Calculated properties

r²SCAN+rVV10 run on a shorted capacitor of wurtzite Al0.86B0.14N (0001) between Mo(111) electrodes, 8 cation planes thick, ordered alloy with zigzag chains of the rarer cation, bcc Mo strained to fit the film, abrupt single-domain model (remark: not checked against measurements) finished: zero-field surface-normal polarization of the local structure at mid-thickness (layered hexagonal P6₃/mmc phase taken as P = 0) = 136.3 μC cm⁻², D at the film center = 134.3 μC cm⁻², out-of-plane strain εzz in the middle of the film (vs. bulk at the same in-plane lattice constants) = -0.1 %, average out-of-plane polar cation–anion displacement in the bulk = 0.56 Å
r²SCAN+rVV10 run on wurtzite-type AlN(0001) layer contacted on both sides by grounded TiC(110) electrodes, 8 cation planes thick, rock-salt TiC strained to fit the film, single domain (remark: not checked against measurements; an electrode reconstructed; an interface reacted) finished: zero-field surface-normal polarization of the local structure at mid-thickness (layered hexagonal P6₃/mmc phase taken as P = 0) = 133.9 μC cm⁻², D at the film center = 132.9 μC cm⁻², out-of-plane strain εzz in the middle of the film (vs. bulk at the same in-plane lattice constants) = -0.1 %
r²SCAN+rVV10 run on short-circuited HfN(111)/HfO2(001)/HfN(111) capacitor with a polar Pca2_1 film and Hf-terminated electrodes, 8 cation planes thick, rock-salt HfN strained to fit the film, abrupt single-domain model, polarization counted from cubic fluorite (remark: not checked against measurements; the electrode is strained by up to 5.8%) finished: P⊥ (E = 0, mid-film structure, vs. cubic fluorite) = 60.1 μC cm⁻², D at the film center = 61.9 μC cm⁻², out-of-plane strain εzz in the middle of the film (vs. bulk at the same in-plane lattice constants) = -0.3 %
r²SCAN+rVV10 run on short-circuited ZrB2(0001)/ZrO2(001)/ZrB2(0001) capacitor with a polar Pca2_1 film and Zr-terminated electrodes, 8 cation planes thick, AlB2-type ZrB2 strained to fit the film, abrupt single-domain model, polarization counted from cubic fluorite (remark: not checked against measurements; the film became distorted at an interface) finished: P⊥ (E = 0, mid-film structure, vs. cubic fluorite) = 51.2 μC cm⁻², D at the film center = 50.1 μC cm⁻², out-of-plane strain εzz in the middle of the film (vs. bulk at the same in-plane lattice constants) = 0.2 %, average out-of-plane polar cation–anion displacement in the bulk = 0.29 Å
r²SCAN+rVV10 run on a shorted capacitor of wurtzite Al0.67Sc0.33N (0001) between Ti-ended TiN(111) electrodes, 8 cation planes thick, ordered alloy with zigzag chains of the rarer cation, rock-salt TiN strained to fit the film, single domain, with Ga in place of all the outermost cations at its top interface, polarized toward the top interface (remark: not checked against measurements; the electrode is strained by up to 5.6%; an interface reacted) finished: zero-field surface-normal polarization of the local structure at mid-thickness (layered hexagonal P6₃/mmc phase taken as P = 0) = 105.7 μC cm⁻², D at the film center = 106.0 μC cm⁻², out-of-plane strain εzz in the middle of the film (vs. bulk at the same in-plane lattice constants) = 0.3 %
r²SCAN+rVV10 run on wurtzite-structured AlN(0001) thin film with ruthenium (0001) top and bottom electrodes shorted together, 8 cation planes thick, hcp Ru strained to fit the film, abrupt single-domain model, with 1/3 N added for each outermost cation at its top interface, polarized away from the top interface (remark: not checked against measurements) finished: zero-field surface-normal polarization of the local structure at mid-thickness (layered hexagonal P6₃/mmc phase taken as P = 0) = 136.9 μC cm⁻², D at the film center = 138.6 μC cm⁻², out-of-plane strain εzz in the middle of the film (vs. bulk at the same in-plane lattice constants) = 0.1 %, average out-of-plane polar cation–anion displacement in the bulk = 0.59 Å
r²SCAN+rVV10 run on a shorted capacitor of polar (Pca21) Hf0.5Zr0.5O2 (001) between ZrN(110) electrodes, 8 cation planes thick, ordered alloy, rock-salt ZrN strained to fit the film, abrupt single-domain model, polarization counted from cubic fluorite (remark: not checked against measurements; the electrode is strained by up to 6.4%; an electrode reconstructed) finished: P⊥ (E = 0, mid-film structure, vs. cubic fluorite) = 51.7 μC cm⁻², D at the film center = 51.0 μC cm⁻², out-of-plane strain εzz in the middle of the film (vs. bulk at the same in-plane lattice constants) = 0.2 %
r²SCAN+rVV10 run on a shorted capacitor of polar (Pca21) Hf0.5Zr0.5O2 (111) between Ir(111) electrodes, 6 cation planes thick, ordered alloy, fcc Ir strained to fit the film, abrupt single-domain model, polarization counted from cubic fluorite, with 1 O added for each outermost cation at its top interface, polarized toward the top interface (remark: not checked against measurements) finished: P⊥ (E = 0, mid-film structure, vs. cubic fluorite) = 42.9 μC cm⁻², D at the film center = 46.0 μC cm⁻², out-of-plane strain εzz in the middle of the film (vs. bulk at the same in-plane lattice constants) = -0.2 %, average out-of-plane polar cation–anion displacement in the bulk = 0.17 Å